Computed values

With HSE06, on the structure from r2SCAN+U+rVV10, we obtain for CuSeO4 [P-1] an electronic dielectric constant of 3.46.

With DFT-HSE06, we obtain for Gd2TiO5 [Pnma] an electronic dielectric constant of 3.97, a lowest zone-centre optical mode frequency of 73 cm⁻¹ and a highest phonon frequency at Γ with the non-analytical term correction of 896 cm⁻¹.

Calculations on NaBa8Cu3As7O32S [P1] with HSE06, on the structure from r2SCAN+U yield an electronic dielectric constant of 2.71.

Calculations on orthorhombic perovskite ScYO3 with DFT-HSE06 yield an electronic dielectric constant of 4.07, a lowest zone-centre optical mode frequency of 97 cm⁻¹ and a highest phonon frequency at Γ with the non-analytical term correction of 715 cm⁻¹.

With DFT-HSE06, we obtain for Gd2ScGaO6 [P21/c] an electronic dielectric constant of 4.19, a lowest zone-centre optical mode frequency of 86 cm⁻¹ and a highest phonon frequency at Γ with the non-analytical term correction of 679 cm⁻¹.

With DFT-HSE06, we obtain for NdTbGaAlO6 [P21] an electronic dielectric constant of 3.99, a lowest zone-centre optical mode frequency of 96 cm⁻¹ and a highest phonon frequency at Γ with the non-analytical term correction of 726 cm⁻¹.

Calculations on eulytine (Bi4Si3O12) with DFT-r2SCAN yield an electronic dielectric constant of 3.93, a lowest zone-centre optical mode frequency of 54 cm⁻¹ and a highest phonon frequency at Γ with the non-analytical term correction of 994 cm⁻¹.

With DFT-r2SCAN, we obtain for pyrochlore La2Hf2O7 [Fd-3m] an electronic dielectric constant of 4.30, a lowest zone-centre optical mode frequency of 52 cm⁻¹ and a highest phonon frequency at Γ with the non-analytical term correction of 758 cm⁻¹.

Calculations on ScGaO3 [Pnma] with DFT-r2SCAN yield an electronic dielectric constant of 4.50, a lowest zone-centre optical mode frequency of 98 cm⁻¹ and a highest phonon frequency at Γ with the non-analytical term correction of 743 cm⁻¹.

With DFT-r2SCAN, we obtain for Sr2BiScO6 [P21/c] an electronic dielectric constant of 4.42, a lowest zone-centre optical mode frequency of 87 cm⁻¹ and a highest phonon frequency at Γ with the non-analytical term correction of 695 cm⁻¹.

With DFT-r2SCAN, we obtain for SnCd14Se16 [Cm] an electronic dielectric constant of 6.75.

Calculations on WMg3O6 [R3] with DFT-HSE06 yield an electronic dielectric constant of 3.64, a lowest zone-centre optical mode frequency of 189 cm⁻¹ and a highest phonon frequency at Γ with the non-analytical term correction of 853 cm⁻¹.